With CHGNet 0.3.0 (machine-learned potential), we obtain for the (100) surface of InGaP2 (space group Pmn21) (8.0 Å film) a surface energy of 0.3 J/m².

With MACE-MPA-0 (machine-learned potential), we obtain for the (112̄0) face of β-NiS (t_film = 4.7 Å) a surface energy of 0.6 J/m².

Calculations on the (112̄0) face of θ-NTa (t_film = 7.4 Å) with PET-MAD-S 1.6 (machine-learned potential) yield a surface energy of 3.3 J/m².

With PBEsol, we obtain for the (100) surface of LiGaO2 (space group Pna21) (13.5 Å film) a surface energy of 1.4 J/m².

Calculations on the (100) face of monoclinic In₂S₂Se (space group C2) (t_film = 4.9 Å) with rVV10 (remark: doubtful: it includes the strain energy of another functional's geometry) yield a surface energy of 0.5 J/m².

With PBE, we obtain for the (010) surface of HfW2TiO8 (space group Cmmm) (10.3 Å film) (remark: doubtful: it includes the strain energy of another functional's geometry) a surface energy of 1.0 J/m².

Calculations on the (010) surface of WMoSi4 (space group Cmmm) (11.7 Å film) with LDA yield a surface energy of 2.8 J/m².

With WC, we obtain for the (001) surface of In (space group I4/mmm) (20.2 Å film) (remark: doubtful: it includes the strain energy of another functional's geometry) a surface energy of 0.5 J/m². In experiments on In (I4/mmm), the mean surface energy is 0.6 J/m².